Computed values

hydroxylated monoclinic ZrO2(-111) facet bearing 4.5 bridging OH groups per square nanometer, reaction O-H* + Zr(NMe2)4 → O-Zr(NMe2)3* + HNMe2 (Zr(NMe2)4 = tetrakis(dimethylamido)zirconium) at a full inhibitor layer of aniline (bound by aniline + OH* → C6H6N* + H2O; 2.3 per nm²), less one molecule per cell,, 1.33 nm² cell / r²SCAN+rVV10 (remark: other bonds change too) / length of the reacting H–N bond in the transition-state structure: 1.27 Å / length of the reacting Zr–O bond in the transition-state structure: 2.29 Å / length of the reacting O–H bond in the transition-state structure: 1.22 Å / length of the reacting Zr–N bond in the transition-state structure: 2.25 Å
amorphous HfO2 with 6.7 OH/nm², reaction [C2H4S2]H* + Hf(NMe2)4 → [C2H4S2]Hf(NMe2)3* + HNMe2 (Hf(NMe2)4 = tetrakis(dimethylamido)hafnium) at a full inhibitor layer of 1,2-ethanedithiol (bound by ethanedithiol + OH* → C2H5S2* + H2O; 3.3 per nm²), less one molecule per cell,, 1.19 nm² cell / r²SCAN+rVV10 (remark: one patch of a glass that a learned potential made) / length of the reacting H–N bond in the transition-state structure: 1.54 Å / length of the reacting Hf–S bond in the transition-state structure: 2.95 Å / length of the reacting S–H bond in the transition-state structure: 1.51 Å / length of the reacting Hf–N bond in the transition-state structure: 2.13 Å
hexagonal-phase La2O3(0001) hydroxylated to 10.0 OH groups/nm², reaction [C6H5N]H* + Hf(NMe2)4 → [C6H5N]Hf(NMe2)3* + HNMe2 (Hf(NMe2)4 = tetrakis(dimethylamido)hafnium) at a full inhibitor layer of aniline (bound by aniline + OH* → C6H6N* + H2O; 3.3 per nm²), 1.20 nm² cell / r²SCAN+rVV10 (remark: an unconfirmed saddle; other bonds change too; the slab has a lower form; the surface has many forms, and lower ones may exist) / shorter reacting H-N distance at the transition state: 1.27 Å / longer of the two reacting H-N distances at the TS: 1.38 Å / shorter reacting Hf-N distance at the transition state: 2.19 Å / longer of the two reacting Hf-N distances at the TS: 3.90 Å
clean tungsten (110) surface, reaction [C3H2N2]H* + Hf(NMe2)4 → [C3H2N2]Hf(NMe2)3* + HNMe2 (Hf(NMe2)4 = tetrakis(dimethylamido)hafnium) at a full inhibitor layer of imidazole (bound by imidazole → C3H3N2* + ½ H2; 6.1 per nm²), less one molecule per cell,, 1.48 nm² cell / r²SCAN+rVV10 / shorter reacting H-N distance at the transition state: 1.04 Å / longer of the two reacting H-N distances at the TS: 1.84 Å / shorter reacting Hf-N distance at the transition state: 2.31 Å / longer of the two reacting Hf-N distances at the TS: 2.90 Å
amorphous RuO2 film on Ru(0001) bearing 3.8 OH/nm² (model of the native oxide on Ru), reaction O-H* + Hf(NMe2)4 → O-Hf(NMe2)3* + HNMe2 (Hf(NMe2)4 = tetrakis(dimethylamido)hafnium) at a full inhibitor layer of pyridine (bound by pyridine → pyridine*; 1.9 per nm²), 1.57 nm² cell / r²SCAN+rVV10 (remark: one patch of a glass that a learned potential made; the reference layer relaxed to a lower form) / length of the reacting H–N bond in the transition-state structure: 1.51 Å / length of the reacting Hf–O bond in the transition-state structure: 3.36 Å / length of the reacting O–H bond in the transition-state structure: 1.09 Å / length of the reacting Hf–N bond in the transition-state structure: 2.25 Å